Task: estimate the r2SCAN+rVV10 result for one Nb atom on free-standing monolayer 1H-WSe2 with O in place of one Se of the upper face (where it lands from above) (remark: this method missed its lab check).
Answer: z − z_mid, with z_mid the mid-plane of the sheet 2.46 Å